Computed values

| Crystal | Symmetry | System | Method | Remark | Result |
|---|---|---|---|---|---|
| Al6 Ni1 Pt1 Ti4 | Imm2, #44 | - | mBEEF | - | electronic DOS in a window of about ±0.4 eV centered on the Fermi energy 0.660 states/eV per atom |
| Al6 Nb1 Ti1 | Cmme, #67 | - | DFT (r2SCAN) | - | electronic DOS in a window of about ±0.4 eV centered on the Fermi energy 0.289 states/eV per atom |
| Co4 Hf1 In4 Pt4 Zr3 | P-43m, #215 | noncollinear tetrahedral spin configuration | DFT (LDA) | - | electronic DOS in a window of about ±0.4 eV centered on the Fermi energy 0.775 states/eV per atom; largest atomic spin magnetic moment 0.801 μB |
| Ag2P2S7 | C2/m | - | TPSS | - | electronic DOS in a window of about ±0.4 eV centered on the Fermi energy 0.532 states/eV per atom |
| B6 Sc1 V2 | P6/mmm, #191 | 50% unlike-species pairs, P6/mmm ordering | hybrid DFT (HSE06) | - | electronic DOS in a window of about ±0.4 eV centered on the Fermi energy 0.245 states/eV per atom |
| As1 Ga3 N5 Sb3 | P3m1, #156 | cell parameters taken from In3Ga3N5As | DFT (r2SCAN) | - | electronic DOS in a window of about ±0.4 eV centered on the Fermi energy 0.280 states/eV per atom |
| Mo3 Nb2 Se10 | Cm, #8 | at 3 GPa | GFN1-xTB (tight binding) | doubtful: the average over energy may be far from the value at the Fermi level itself, and can even change the other way | electronic DOS in a window of about ±0.4 eV centered on the Fermi energy 0.623 states/eV per atom |
| C1 Ge3 Si2 | P3m1, #156 | at 6 GPa | DFT-PBEsol | - | electronic DOS in a window of about ±0.4 eV centered on the Fermi energy 0.160 states/eV per atom |
| La8 O1 Pd2 S3 Se2 | C2/m, #12 | at 1.5 GPa | DFT (r2SCAN) | - | electronic DOS in a window of about ±0.4 eV centered on the Fermi energy 0.586 states/eV per atom |
| molybdenum monophosphide | P63/mmc, #194 | - | DFT (r2SCAN) | - | electronic DOS in a window of about ±0.4 eV centered on the Fermi energy 0.410 states/eV per atom; VRH shear modulus G 153.6 GPa; aggregate Young's modulus Y (VRH) 375.9 GPa; Hill-averaged Poisson ratio 0.223; polycrystalline longitudinal sound velocity 7.687 km/s; aggregate shear-wave velocity VS 4.589 km/s |
| Hf2MnPt9 | P4/mmm | spins alternating (110) planes | hybrid DFT (HSE06) | - | electronic DOS in a window of about ±0.4 eV centered on the Fermi energy 0.383 states/eV per atom; largest atomic spin magnetic moment 4.445 μB |
| Ge1 Pt7 Si6 | P4/mmm, #123 | - | DFT-PBEsol | - | electronic DOS in a window of about ±0.4 eV centered on the Fermi energy 0.379 states/eV per atom |
| Co2 Sc3 Zn1 | P4/mmm, #123 | spin polarisation off | AM05 | - | electronic DOS in a window of about ±0.4 eV centered on the Fermi energy 0.643 states/eV per atom |
| HfZrCu2Ga2 | P-6m2 | - | BEEF-vdW | - | electronic DOS in a window of about ±0.4 eV centered on the Fermi energy 0.685 states/eV per atom |
| Ca3 O9 Sc2 Zr1 | P-3m1, #164 | - | TM | - | electronic DOS in a window of about ±0.4 eV centered on the Fermi energy 0.727 states/eV per atom |
| Cu8 Sc1 Si8 U3 | I4mm, #107 | +4.5% (001) biaxial strain | DFT-PBEsol | - | electronic DOS in a window of about ±0.4 eV centered on the Fermi energy 1.123 states/eV per atom; spin polarization ratio near the Fermi energy 64.30 %; largest atomic spin magnetic moment 1.874 μB; E(ε) − E(0) 24.20 meV atom⁻¹; average in-plane normal stress (+ tensile, − compressive) 5.999 GPa |
| Co12 Nb1 Ta1 Ti2 | P4/mmm, #123 | - | hybrid DFT (HSE06) | - | electronic DOS in a window of about ±0.4 eV centered on the Fermi energy 0.276 states/eV per atom |
| Ag2 Au1 Ba3 Mg6 Pt3 | Fmm2, #42 | +1.5% (010) biaxial strain | DFT (r2SCAN) | doubtful: the average over energy may be far from the value at the Fermi level itself, and can even change the other way | electronic DOS in a window of about ±0.4 eV centered on the Fermi energy 0.421 states/eV per atom |
| VPd3 | Fmmm | +2% biaxial strain in the (001) plane | DFT-PBEsol | - | electronic DOS in a window of about ±0.4 eV centered on the Fermi energy 0.874 states/eV per atom; largest atomic spin magnetic moment 0.872 μB; E(ε) − E(0) 8.736 meV atom⁻¹; average in-plane normal stress (+ tensile, − compressive) 4.963 GPa |
| Hf4Ag3PdCu4 | Pmm2 | - | SOGGA | - | electronic DOS in a window of about ±0.4 eV centered on the Fermi energy 0.445 states/eV per atom |
| Au6 O7 Si2 | C2/m, #12 | - | r2SCAN+rVV10 | - | electronic DOS in a window of about ±0.4 eV centered on the Fermi energy 0.111 states/eV per atom |
| Li3 Mg1 Pd18 W2 | I4mm, #107 | - | DFT-PBEsol | - | electronic DOS in a window of about ±0.4 eV centered on the Fermi energy 0.797 states/eV per atom |
| C18H8N4Se2 | C2/m, #12 | - | r2SCAN+D3(BJ) | - | electronic DOS in a window of about ±0.4 eV centered on the Fermi energy 0.122 states/eV per atom |
| B1 Ni4 Y1 | P6/mmm, #191 | at 5 GPa | r2SCAN+rVV10 | - | electronic DOS in a window of about ±0.4 eV centered on the Fermi energy 0.539 states/eV per atom |